Calculated properties

a mean-field microkinetic model on r2SCAN+rVV10//rev-vdW-DF2 (worse than guessing on published processes) gives the CpIr(COD)/O2/NH3 thermal ALD process for Ir on Ir(111) (doses: 10 Pa for 2 s then 100 Pa for 10 s then 100 Pa for 10 s, with 5 s purges, cod: 1,5-cyclooctadiene) (remark: this model missed its lab check; the model has no sink for the precursor's carbon, so any that stays limits growth; no growth of Ir, with solid C favoured; that may be false, as this functional puts deposition too far uphill) a net Ir growth per cycle at 100 °C of 0.00 atoms/nm², a net Ir growth per cycle at 200 °C of 0.00 atoms/nm² and a net Ir growth per cycle at 300 °C of 0.00 atoms/nm².